wurtzite GaN (P63mc), Sn–vacancy complex (SnGa–VN), spin-polarized, total moment 1 μB at charge state +1 and 0 μB at charge state 0 | r2SCAN + one-dimensional multiphonon theory with HSE06 coupling (remark: other routes probably dominate; such values missed their lab check badly, and real capture can be far faster) | direct multiphonon capture cross-section at 300 K (hole capture at charge 0) 1.5e-21 cm²
monoclinic HfO2 (P21/c), P on Hf's site, net spin 0 μB at charge +1 and 1 μB at charge 0, in a metastable form at charge 0 | HSE06 + one-dimensional multiphonon theory (remark: one charge is never the lowest (negative U); from an extrapolated curve; near or past the s-wave limit, so it only shows fast capture; such values missed their lab check badly, and real capture can be far faster) | direct multiphonon capture cross-section at 300 K (electron capture at charge +1) 1.2e-13 cm² | direct multiphonon capture cross-section at 150 K (electron capture at charge +1) 1e-13 cm² | direct multiphonon capture cross-section at 450 K (electron capture at charge +1) 1.3e-13 cm² | direct multiphonon capture coefficient at 300 K (electron capture at charge +1) 1.2e-06 cm³/s | activation energy of the capture cross-section near 300 K (electron capture at charge +1) 0.01 eV
m-O2Zr, Zr-site Cr (CrZr), spin-polarized, total moment 2 μB at charge state 0 and 3 μB at charge state -1 | r2SCAN + one-dimensional multiphonon theory with HSE06 coupling (remark: the host also self-traps holes; from an extrapolated curve; near or past the s-wave limit, so it only shows fast capture; depends on where the coupling is taken; such values missed their lab check badly, and real capture can be far faster) | direct multiphonon capture cross-section at 300 K (hole capture at charge -1) 2.1e-14 cm²
corundum (Al2O3), O-site Br (BrO), spin-polarized, total moment 2 μB at charge state +3 and 1 μB at charge state +2 | HISS + one-dimensional multiphonon theory with HSE06 coupling (remark: one charge is never the lowest (negative U); the spin is unsure; the repulsion is overstated; such values missed their lab check badly, and real capture can be far faster) | direct multiphonon capture cross-section at 300 K (hole capture at charge +2) 3.1e-22 cm²